amorphous Hf<sub>0.8</sub>Si<sub>0.11</sub>Al<sub>0.09</sub>O<sub>x</sub>N<sub>y</sub> (N/(N+O) = 0.5) by r2SCAN with HSE06's shift (remark: a learned potential made the glass) => calculated Tauc gap 3.37 eV, refractive index at 633 nm 2.381
amorphous Si<sub>0.68</sub>P<sub>0.25</sub>Zn<sub>0.07</sub>O<sub>2.055</sub> by r2SCAN with HSE06's shift (remark: a learned potential made the glass) => calculated Tauc gap 6.88 eV, refractive index at 633 nm 1.489
amorphous As<sub>21</sub>Ge<sub>36</sub>S<sub>18</sub>Se<sub>25</sub> by r2SCAN with HSE06's shift (remark: a learned potential made the glass; this method failed a lab check: Tauc gap, between like materials) => calculated Tauc gap 0.984 eV
amorphous Al<sub>0.79</sub>Si<sub>0.13</sub>Hf<sub>0.08</sub>O<sub>x</sub>N<sub>y</sub> (N/(N+O) = 0.26) by r2SCAN with HSE06's shift (remark: a learned potential made the glass) => calculated Tauc gap 4.87 eV, refractive index at 633 nm 1.830
amorphous Bi<sub>0.44</sub>Ge<sub>0.05</sub>Te<sub>0.51</sub>O<sub>1.78</sub> by r2SCAN with HSE06's shift (remark: a learned potential made the glass) => calculated Tauc gap 3.55 eV, refractive index at 633 nm 2.282
amorphous As29Ge5Te66 by r2SCAN with HSE06's shift (remark: a learned potential made the glass; this method failed a lab check: Tauc gap, between like materials) => calculated Tauc gap 0.666 eV
amorphous In<sub>0.65</sub>W<sub>0.18</sub>Ge<sub>0.11</sub>Si<sub>0.06</sub>O<sub>1.855</sub> by r2SCAN with HSE06's shift (remark: a learned potential made the glass) => calculated Tauc gap 3.36 eV, refractive index at 633 nm 1.993
amorphous B<sub>0.53</sub>Al<sub>0.47</sub>O<sub>1.5</sub> by r2SCAN with HSE06's shift (remark: a learned potential made the glass) => calculated Tauc gap 6.75 eV, refractive index at 633 nm 1.568
amorphous Ta<sub>0.35</sub>Hf<sub>0.3</sub>Si<sub>0.29</sub>Nb<sub>0.06</sub>O<sub>2.205</sub> by r2SCAN with HSE06's shift (remark: a learned potential made the glass) => calculated Tauc gap 4.88 eV, refractive index at 633 nm 1.894
amorphous As35Ge15Se50 by r2SCAN with HSE06's shift (remark: a learned potential made the glass; this method failed a lab check: Tauc gap, between like materials) => calculated Tauc gap 1.40 eV
amorphous As<sub>33</sub>Ga<sub>16</sub>Sb<sub>21</sub>Se<sub>30</sub> by r2SCAN with HSE06's shift (remark: a learned potential made the glass; this method failed a lab check: Tauc gap, between like materials) => calculated Tauc gap 0.680 eV
amorphous Hf-Nb-O (cation ratio Hf:Nb = 89:11) by r2SCAN with HSE06's shift (remark: a learned potential made the glass) => calculated Tauc gap 4.46 eV, refractive index at 633 nm 2.135
amorphous Zr<sub>0.65</sub>W<sub>0.35</sub>O<sub>2.35</sub> by r2SCAN with HSE06's shift (remark: a learned potential made the glass) => calculated Tauc gap 4.42 eV, refractive index at 633 nm 2.074
amorphous Zr45Ti27Ta21Lu7 oxide by r2SCAN with HSE06's shift (remark: a learned potential made the glass) => calculated Tauc gap 4.33 eV, refractive index at 633 nm 2.214
amorphous Nb<sub>0.81</sub>Hf<sub>0.19</sub>O<sub>2.405</sub> by r2SCAN with HSE06's shift (remark: a learned potential made the glass) => calculated Tauc gap 4.23 eV
non-crystalline 57.1HfO2–25Ta2O5–17.9La2O3 (mol%) by r2SCAN with HSE06's shift (remark: a learned potential made the glass) => calculated Tauc gap 5.00 eV, refractive index at 633 nm 2.099